Simulation summary

An In atom (bonded to 5 O at 2.08 to 2.17 Å) in amorphous In-Ga-Zn oxide (In:Ga:Zn = 2:1:1) (defect-free, quenched sample 2) was studied in HSE06 on r2SCAN geometries (remark: such values missed their lab check, which had only other elements; a learned potential made the glass; the sign means little, as η is near 1), where its quadrupole coupling C_Q of ¹¹⁵In equals 145 MHz.
the gas-phase dissociative electron attachment e⁻ + Mg(vinyl)2 → Mg(vinyl)⁻ + C2H3 was studied in ωB97M-V//ωB97X-D3(BJ) (remark: not checked against measurements), where its thermochemical threshold energy at 0 K equals 2.15 eV.
a free-standing (101)-oriented film of polar orthorhombic HfO2 (Pmn21, 8 cation layers thick) (indexed using lattice constants 3.4 × 5.1 × 3.8 Å, uncoated, each face named for its polarity prior to relaxation) was studied in r2SCAN on r2SCAN+rVV10 geometries (remark: not checked against measurements), where its energy of the crystal that it was cut from relative to the bulk monoclinic (P21/c) phase equals 125.0 meV per cation.
SiH2I(a) → SiHI(a) + H(a) on NiSi(111)-Ni/Si was studied in r2SCAN+rVV10//rev-vdW-DF2 (remark: the same calculation in rev-vdW-DF2 missed its lab check), where its activation barrier from the adsorbed reactant equals 0.36 eV.
Within LDA on r2SCAN+rVV10 geometries, V_N at a (11-20) 180° domain wall in wurtzite AlN ((11-20) armchair IDB, defect in the +1 charge state, 107 Å² of wall per defect, wall constrained to stay flat while moving) (remark: not checked against measurements; uncorrected for its images' field, which can attract the wall) is found to have a barrier for the wall to step through the defect (easier direction) of 1.735 eV, a barrier for the wall to step through the defect (harder direction) of 1.735 eV, a highest overall climb for the wall to pass the defect (easier direction) of 2.172 eV and a highest overall climb for the wall to pass the defect (harder direction) of 2.188 eV.
The metal atom (of those within 4 Å) whose 1s level changes most at an O vacancy (charge +2) in a-InGaZnO (In:Ga:Zn = 2:1:3) was studied in HSE06 on r2SCAN geometries (remark: such values missed their lab check, which had only other elements; a learned potential made the glass), where its size of the quadrupole coupling C_Q of ¹¹⁵In (mean over 4 sites where that is In) equals 410 MHz, its size of the quadrupole coupling C_Q of ¹¹⁵In (lowest of 4 sites where that is In) equals 359 MHz, its size of the quadrupole coupling C_Q of ¹¹⁵In (highest of 4 sites where that is In) equals 461 MHz and its scatter (1σ) of the size of the quadrupole coupling C_Q of ¹¹⁵In (over 4 sites where that is In) equals 42 MHz.
Within rev-vdW-DF2, freestanding 1T-SnSe2 monolayer with one Sn vacancy (remark: the same atoms are lower as another defect; depends on the cell's size; not checked against measurements) is found to have a formation energy when neutral (from α-Sn) of 3.05 eV, a formation energy when neutral (Sn-rich) of 3.05 eV and a formation energy when neutral (Se-rich) of 2.24 eV.
an isolated pair of neutral Li and Al atoms (lowest electronic state found, head-on collision, by centre-of-mass energy) was studied in scalar-relativistic CCSD(T) (remark: not checked against measurements), where its distance of closest approach (at 1 eV) equals 1.811 Å, its distance of closest approach (at 3 eV) equals 1.537 Å, its distance of closest approach (at 10 eV) equals 1.147 Å, its distance of closest approach (at 30 eV) equals 0.832 Å, its distance of closest approach (at 100 eV) equals 0.577 Å and its distance of closest approach (at 300 eV) equals 0.3745 Å.
the SiN(CH3)2* + H* → HN(CH3)2* + Si* step on the Si-terminated (10-12) facet of TaSi2 was studied in RPBE//rev-vdW-DF2 (remark: the saddle is only one stage's, and another may be higher; DFT didn't follow the whole path), where its activation barrier from the separately adsorbed reactants equals 1.13 eV.
Within r2SCAN with semicore states, an O atom (bonded to 4 In at 2.18 to 2.35 Å) in In2O3 with an amorphous structure (quenched structure 2, no defects) (remark: such values missed their lab check; a learned potential made the glass; the sign means little, as η is near 1) is found to have a quadrupole coupling C_Q of ¹⁷O of 2.71 MHz.
Within GGA-PBEsol, a (111) superlattice of perovskite SrTiO3 and CaHfO3 (3 and 1 cation planes in turn, stress-free, space group R3, pseudocubic axes a ≤ b ≤ c, single domain at 0 K and fixed strain) (remark: the same calculation in r2SCAN+rVV10 missed its lab check; the cell is polar, so this may be a frozen ferroelectric's response; omits the quantum motion that keeps real SrTiO3 non-polar) is found to have a permittivity between fields of ±1 MV/cm (normal to the layers) of 65.7, a polarization induced by 1 MV/cm (normal to the layers, in the stiffer sense) of 4.95 μC/cm², an energy density stored at 1 MV/cm (normal to the layers, in the stiffer sense) of 2.38 J/cm³, a polarization induced by 1 MV/cm (normal to the layers, in the softer sense) of 6.51 μC/cm² and an energy density stored at 1 MV/cm (normal to the layers, in the softer sense) of 3.44 J/cm³.
Within LC-ωPBE-D3(BJ)/SMD//B3LYP-D4, the aqueous-phase scission of the Si-O linkage by NH3 in the Si(OSiH3)2(CH3)-OSiH3 cluster representing a low-κ SiCOH dielectric (1 M etchant, 3 more waters treated explicitly, associative channel) (remark: this method missed its lab check) is found to have a Gibbs energy of the reactant complex relative to the separated reactants (25 °C) of 35.4 kJ/mol, a Gibbs energy of the first transition state relative to the separated reactants (Si-N forms, 25 °C) of 70.9 kJ/mol, a Gibbs energy of the intermediate relative to the separated reactants (adduct, 25 °C) of 65.3 kJ/mol, a Gibbs energy of the second transition state relative to the separated reactants (Si-O breaks, 25 °C) of 134.0 kJ/mol and a Gibbs energy of the product complex relative to the separated reactants (25 °C) of 73.6 kJ/mol.